* Ga-doped wurtzite Al0.67Sc0.33N with Ga on 16.7% of cation sites, (0001) monodomain film, in-plane biaxial strain 0%, a single quasi-random Al24Sc16Ga8N48 configuration: r²SCAN (remark: not checked against measurements) piezoelectric coefficient e33 2.23 C/m2, piezoelectric coefficient e31 -0.67 C/m2, piezoelectric coefficient e15 -0.24 C/m2, e31,eff of a substrate-clamped thin film -1.98 C/m2
* Ir(111), with a quarter layer of O in fcc hollows (2×2), O atom (in OH; bonded to H, and to Ir of the surface; accepting an H bond from O) of reacted H2O2 (split into 2 × OH (on Ir)), coverage 0.98 per nm²: r²SCAN on r²SCAN+rVV10 geometries (remark: other products may be lower) atoms-in-molecules (AIM) charge on O in the ground state -1.09 e, Bader charge on O in the core-hole state, including the charge of the hole -0.76 e, number of electrons gained by the adsorbate on core-hole formation from Bader analysis, which overestimates the charge transfer 0.53
* the gas-phase dissociative electron attachment e⁻ + WSCl4 → WCl4 + S⁻: r²SCAN-D4//ωB97X-D3(BJ) (remark: not checked against measurements) thermodynamic energy threshold E_thr at 0 K 2.14 eV
* niobium atom replacing molybdenum next to a missing sulfur atom in a free-standing 2H-MoS2 monolayer: r²SCAN+rVV10 (remark: such values missed their lab check) (+/0) thermodynamic transition level above the valence band edge -0.27 eV, (+/0) thermodynamic transition level below the conduction band edge 2.04 eV, (+1/0) charge transition level relative to the vacuum level -6.43 eV, (0/-) thermodynamic transition level above the valence band edge 0.66 eV, (0/-) thermodynamic transition level below the conduction band edge 1.11 eV, (0/-1) charge transition level relative to the vacuum level -5.50 eV